Computed values

Co3Cu3Al2 (space group Fmmm) / EAM (force field) (remark: without LO-TO splitting) / highest phonon wavenumber at q = 0 (without LO–TO splitting) 325 cm^-1
potassium hexahydridoplatinate(IV) (space group Fm-3m) / PBEsol / volume per atom 14.3 Å^3/atom